Simulation summary

Task: estimate the r²SCAN+rVV10 result for Cu substituting for Ge in a sheet of GeSe (1 in 16) (remark: doubtful: it includes the strain energy of another functional's geometry).
Answer: substitution energy E<sub>sub</sub> 0.58 eV

Task: estimate the DFT-PBEsol result for strontium on the calcium site (SrCa) in BaCaTi<sub>2</sub>O<sub>6</sub> (#25) (substitution level 1/4) (remark: doubtful: it includes the strain energy of another functional's geometry).
Answer: substitution energy E<sub>sub</sub> -0.29 eV